Calculated properties

Calculations on YCo₄Al (F4̄3m, cubic) with DFT (r2SCAN) yield an unscreened Drude plasma energy of 3.28 eV, a lowest plasmon energy of 15.38 eV, a Q_LSP (−ε′/ε″) at 633 nm of 0.18, an α_s (opaque sample) of 38 %, a luminous transmittance of a 10 nm thick film of 22 % and an average imaginary part of the interband relative permittivity (800–2500 nm) of 48.

With r2SCAN+rVV10, we obtain for La₂Ag₅Cl₁₂ (P1̄, triclinic) a free-carrier plasma frequency of 0.91 eV, a v_F,rms of 1.87 ×10⁵ m/s, a bulk resistivity × electron mean free path of 114 ×10⁻¹⁶ Ω m², a minimum unscreened plasma frequency of 0.21 eV, a Drude plasma energy (maximum over directions) of 1.52 eV and a ρλ along the most favorable axis of 40.9 ×10⁻¹⁶ Ω m².

Calculations on Ra2FeTaO6 (Fm-3m) with r2SCAN+U yield an average QTAIM charge of Ra of 1.62 e, an average QTAIM charge of Fe of 1.93 e, an average QTAIM charge of Ta of 2.94 e and an average QTAIM charge of O of -1.35 e.

Calculations on BaYSi₂ (Cmcm, orthorhombic) with DFT (r2SCAN) yield a magnetic moment per atom of 0.00 μB per atom.